Relaxed structures from a DFT study of the gas-phase ligand exchange Mo(CH2CHCH2)Cp(CO)2 + Al(C2H5)3 → Mo(C2H5)Cp(CO)2 + Al(CH2CHCH2)(C2H5)2

They can include metastable forms and fragments. Learned potentials proposed many of the starting structures.

The reactants' complex (1 Al, 16 C, 25 H, 1 Mo and 2 O atoms, singlet), relaxed in ωB97X-D3(BJ):
45
pbc="F F F"
Mo -1.434 -1.962 -0.239
C -2.01 0.13 0.544
H -2.412 0.763 -0.25
H -2.555 0.177 1.492
C -0.617 -0.115 0.591
H -0.117 -0.3 1.544
C 0.092 -0.3 -0.636
H 1.134 -0.631 -0.604
H -0.193 0.272 -1.523
C -1.112 -3.005 1.874
H -1.146 -2.451 2.812
C 0.052 -3.258 1.095
H 1.063 -2.923 1.33
C -0.332 -4.007 -0.049
H 0.337 -4.374 -0.827
C -1.744 -4.214 0.017
H -2.34 -4.788 -0.691
C -2.222 -3.595 1.214
H -3.252 -3.598 1.571
C -3.254 -1.552 -0.813
O -4.337 -1.334 -1.142
C -1.163 -1.95 -2.177
O -0.995 -1.971 -3.316
Al 1.237 1.95 -0.117
C 2.367 1.797 -1.724
H 3.137 2.588 -1.616
H 2.94 0.852 -1.725
C 1.643 1.982 -3.066
H 2.331 1.995 -3.929
H 1.073 2.926 -3.092
H 0.919 1.171 -3.257
C -0.273 3.212 -0.177
H -1.046 2.846 -0.879
H 0.105 4.141 -0.648
C -0.903 3.546 1.183
H -0.159 3.973 1.876
H -1.731 4.272 1.109
H -1.306 2.645 1.675
C 2.063 1.504 1.619
H 2.744 2.348 1.848
H 1.313 1.525 2.432
C 2.865 0.196 1.665
H 3.395 0.043 2.622
H 2.217 -0.687 1.521
H 3.625 0.159 0.866
